A hydrogen–hydrogen defect pair (Hᵢ–Hᵢ) in alpha-aluminium oxide in R-3c, #167 (charge 0, atom: Al with 6 O at 1.90 to 1.96 Å, 2.0 Å from the defect) was studied in HSE06 ΔSCF on r2SCAN geometries (remark: such values missed their lab check, which had only other elements), where its Al 2p BE shift vs. pristine crystal equals 0.27 eV. B on Al's site next to O on N's site in wurtzite AlN in P63mc (charge -1, atom: Al with 1 O at 1.83 Å and 3 N at 1.87 to 1.88 Å, 1.8 Å from the defect) was studied in HSE06 ΔSCF on r2SCAN geometries (remark: such values missed their lab check, which had only other elements), where its Al 2p BE shift vs. pristine crystal equals 0.01 eV.